First-principles data

| Crystal | Space group | Case | Theory | Remark | Result |
|---|---|---|---|---|---|
| (0001) Pt3Sn surface | P6_3/mmc | 9.2 Å film | r²SCAN | - | average nearest-neighbor distance ⟨dNN⟩ 2.807 Å; height difference between the highest and lowest nuclei in the film 7.123 Å; separation of the closest pair of atoms 2.799 Å |
| (110) MgScNi surface | P4/mmm | 6.7 Å film | r²SCAN | - | average nearest-neighbor distance ⟨dNN⟩ 2.659 Å; height difference between the highest and lowest nuclei in the film 4.620 Å; separation of the closest pair of atoms 2.462 Å |
| SrMg2Ag4 | - | slab model of the (100) surface, about 11 Å thick (on the ordered crystal's own axes), with Zn for the outermost Ag | PBEsol | - | average nearest-neighbor distance ⟨dNN⟩ 2.765 Å; thickness excluding van der Waals radii 9.482 Å; dNN between a substituted site and the rest of the film 2.589 Å |
| (110) Ti5TaCo4 surface | P4/mmm | 8.3 Å film | r²SCAN | doubtful | average nearest-neighbor distance ⟨dNN⟩ 2.508 Å; height difference between the highest and lowest nuclei in the film 6.464 Å; separation of the closest pair of atoms 2.386 Å |
| (110) Pd3CuIn2 surface | P4/mmm | 4.6 Å film | r²SCAN | - | average nearest-neighbor distance ⟨dNN⟩ 2.655 Å; height difference between the highest and lowest nuclei in the film 2.745 Å; separation of the closest pair of atoms 2.534 Å |
| KAuCl2 | P63/mmc | (11-20) surface, 9.9 Å film | r²SCAN | - | average nearest-neighbor distance ⟨dNN⟩ 2.471 Å; height difference between the highest and lowest nuclei in the film 7.429 Å; separation of the closest pair of atoms 2.270 Å |
| ScPtGaAl | - | slab model of the (110) surface, about 12 Å thick (on the ordered crystal's own axes), with Lu for the outermost Sc | PBEsol | - | average nearest-neighbor distance ⟨dNN⟩ 2.577 Å; thickness excluding van der Waals radii 10.58 Å; dNN between a substituted site and the rest of the film 2.779 Å |
| (100) Y4ScSb5 surface | I4/m | 19.1 Å film | r²SCAN | - | average nearest-neighbor distance ⟨dNN⟩ 2.993 Å; height difference between the highest and lowest nuclei in the film 18.85 Å; separation of the closest pair of atoms 2.831 Å |
| (010) ordered Mg0.25Cd0.75S0.25Se0.75 surface | Cm | 4.2 Å film | HSE06 | - | average nearest-neighbor distance ⟨dNN⟩ 2.484 Å; height difference between the highest and lowest nuclei in the film 2.748 Å; separation of the closest pair of atoms 2.372 Å |
| (110) Cs4TlCl5 surface | I4 | 7.6 Å film | HSE06 | - | average nearest-neighbor distance ⟨dNN⟩ 3.302 Å; height difference between the highest and lowest nuclei in the film 5.882 Å; separation of the closest pair of atoms 3.193 Å |
| (100) FrGaSSe surface | P-1 | 5.5 Å film | HSE06 | - | average nearest-neighbor distance ⟨dNN⟩ 2.612 Å; height difference between the highest and lowest nuclei in the film 3.869 Å; separation of the closest pair of atoms 2.220 Å |
| (11-20) CaY2Te3 surface | P-3m1 | 10.9 Å film | r²SCAN | - | average nearest-neighbor distance ⟨dNN⟩ 3.016 Å; height difference between the highest and lowest nuclei in the film 9.108 Å; separation of the closest pair of atoms 2.888 Å |
| (010) TaIr2 surface | Cmmm | 6.0 Å film | r²SCAN | - | average nearest-neighbor distance ⟨dNN⟩ 2.717 Å; height difference between the highest and lowest nuclei in the film 3.847 Å; separation of the closest pair of atoms 2.706 Å |
| (010) Fe6PdNi5 surface | Cmmm | 5.3 Å film | PBEsol | - | average nearest-neighbor distance ⟨dNN⟩ 2.453 Å; height difference between the highest and lowest nuclei in the film 3.546 Å; separation of the closest pair of atoms 2.414 Å |
| (110) Ru2PtCuAl2 surface | P4/mmm | 4.3 Å film | r²SCAN | - | average nearest-neighbor distance ⟨dNN⟩ 2.525 Å; height difference between the highest and lowest nuclei in the film 3.207 Å; separation of the closest pair of atoms 2.486 Å |
| (11-20) CsReCl6 surface | R-3 | 4.7 Å film | r²SCAN | - | average nearest-neighbor distance ⟨dNN⟩ 2.477 Å; height difference between the highest and lowest nuclei in the film 3.697 Å; separation of the closest pair of atoms 2.300 Å |